First-principles data

DFT-r2SCAN predicts that the rhombohedral FeNi$_2$Pt$_2$ (11$\bar{2}$0) surface (R3m, #160) (thickness t = 8.0 Å) has a DOS near E$_F$ (about ±0.2 eV) of 0.760 states/eV per atom, a spin polarization near the Fermi level of -60.96 % and a highest spin moment of any atom of 3.280 μB.

DFT-r2SCAN predicts that the orthorhombic HfNi$_2$Si (001) surface (Pmma, #51) (thickness t = 18.1 Å) has a DOS near E$_F$ (about ±0.2 eV) of 0.624 states/eV per atom.

DFT-PBEsol predicts that trigonal CaCu$_2$Ga$_2$Sc (P$\bar{3}$m1, #164) has a DOS near E$_F$ (about ±0.2 eV) of 0.462 states/eV per atom, a shear modulus (VRH average) of 47.30 GPa, a Young's modulus (Voigt–Reuss–Hill average) of 116.5 GPa, an elastic tensor component C$_{11}$ of 182.9 GPa, an elastic tensor component C$_{12}$ of 55.86 GPa and an elastic tensor component C$_{13}$ of 25.38 GPa.

optPBE-vdW predicts that the tetragonal AlHf$_5$Pb$_2$ (101) surface (I4/mcm, #140) (thickness t = 12.3 Å) has a DOS near E$_F$ (about ±0.2 eV) of 0.973 states/eV per atom.

DFT-r2SCAN gives the hexagonal GdOs$_2$ (10$\bar{1}$0) surface (P6$_3$/mmc, #194) (thickness t = 4.6 Å) a DOS near E$_F$ (about ±0.2 eV) of 1.111 states/eV per atom, a spin polarization near the Fermi level of -2.90 % and a highest spin moment of any atom of 7.204 μB.

DFT-HSE06 gives tetragonal Al$_2$LaPdPt (P4/nmm, #129) a DOS near E$_F$ (about ±0.2 eV) of 0.571 states/eV per atom.

DFT-HSE06 gives the tetragonal In$_2$LaMgZn (100) surface (I$\bar{4}$m2, #119) (thickness t = 9.0 Å) a DOS near E$_F$ (about ±0.2 eV) of 0.529 states/eV per atom.

DFT-HSE06 gives the (11-20) surface of Ti4InSnC2 (P-6m2) (6.2 Å film) a DOS near E$_F$ (about ±0.2 eV) of 0.505 states/eV per atom.

r2SCAN+SOC predicts that a 2D form of monoclinic Hf$_3$Se$_8$Ta (P2/m, #10) (2 monolayers) has a DOS near E$_F$ (about ±0.2 eV) of 0.296 states/eV per atom.

vdW-DF3-opt1 gives monoclinic Ge$_2$La$_2$Pd (C2/m, #12) a DOS near E$_F$ (about ±0.2 eV) of 0.610 states/eV per atom.

DFT (LDA) predicts that orthorhombic CTa$_2$Zr (Cmmm, #65) has a DOS near E$_F$ (about ±0.2 eV) of 0.548 states/eV per atom and an average Fermi velocity of 3.674 10⁵ m/s.

N12 gives a thin film exposing the (100) face of Ge$_2$LaPtRh (film thickness ~8 Å, plane indexed on the ordered lattice) a DOS near E$_F$ (about ±0.2 eV) of 0.669 states/eV per atom.

DFT-r2SCAN predicts that tetragonal CoCu$_3$Sc$_4$ (P4/mmm, #123) has a DOS near E$_F$ (about ±0.2 eV) of 0.644 states/eV per atom, a spin polarization near the Fermi level of 7.71 %, a shear modulus (VRH average) of 47.81 GPa, a Young's modulus (Voigt–Reuss–Hill average) of 123.0 GPa, an elastic tensor component C$_{11}$ of 156.6 GPa and an elastic tensor component C$_{12}$ of 63.60 GPa.

DFT-r2SCAN predicts that the tetragonal MoTa (100) surface (P4/nmm, #129) (thickness t = 4.8 Å) (remark: doubtful) has a DOS near E$_F$ (about ±0.2 eV) of 1.110 states/eV per atom.

DFT-r2SCAN gives the (11-20) surface of HfZrCu6 (R-3) (3.7 Å film) a DOS near E$_F$ (about ±0.2 eV) of 0.856 states/eV per atom.

HLE17 gives a thin film exposing the (100) face of GaIr$_2$Ta (~8 Å thick ({110} of the parent tetragonal lattice)) (remark: doubtful) a DOS near E$_F$ (about ±0.2 eV) of 0.708 states/eV per atom.

DFT-PBEsol gives a thin film exposing the (001) face of Fe$_5$GeNi$_6$ (roughly 10 angstroms thick, using the ordered phase's crystallographic axes, outermost iron atoms replaced by cobalt) a DOS near E$_F$ (about ±0.2 eV) of 1.027 states/eV per atom, a spin polarization near the Fermi level of -57.48 % and a highest spin moment of any atom of 2.590 μB.

r2SCAN+rVV10 gives the monoclinic PS$_2$Se$_3$Y$_6$ (010) surface (C2/m, #12) (thickness t = 11.8 Å) a DOS near E$_F$ (about ±0.2 eV) of 0.419 states/eV per atom.

DFT-HSE06 gives the (010) surface of HfTiNi2 (P21/m) (9.9 Å film) a DOS near E$_F$ (about ±0.2 eV) of 0.557 states/eV per atom.

DFT-PBEsol predicts that the rhombohedral HfN$_4$NbZr$_2$ (11$\bar{2}$0) surface (R$\bar{3}$m, #166) (thickness t = 4.8 Å) has a DOS near E$_F$ (about ±0.2 eV) of 0.644 states/eV per atom.

DFT-r2SCAN gives the orthorhombic FeGeNb (010) surface (Pnma, #62) (thickness t = 9.5 Å) a DOS near E$_F$ (about ±0.2 eV) of 0.608 states/eV per atom, a spin polarization near the Fermi level of -29.57 % and a highest spin moment of any atom of 3.014 μB.

PBEsol+SOC predicts that the cubic HfIrMnRh (110) surface (F$\bar{4}$3m, #216) (thickness t = 4.4 Å) has a DOS near E$_F$ (about ±0.2 eV) of 0.787 states/eV per atom, a highest spin moment of any atom of 3.651 μB and a maximum absolute local orbital moment of 0.016 μB.

DFT-PBEsol predicts that a (001) film of Y5AuTe4 (about 9 Å thick (on the ordered crystal's own axes), with Gd for the outermost Y) has a DOS near E$_F$ (about ±0.2 eV) of 1.757 states/eV per atom, a spin polarization near the Fermi level of -69.09 % and a highest spin moment of any atom of 6.960 μB.

DFT-r2SCAN predicts that the (10-10) surface of La3Au2Ag3 (P-62m) (19.3 Å film) (remark: doubtful) has a DOS near E$_F$ (about ±0.2 eV) of 0.745 states/eV per atom.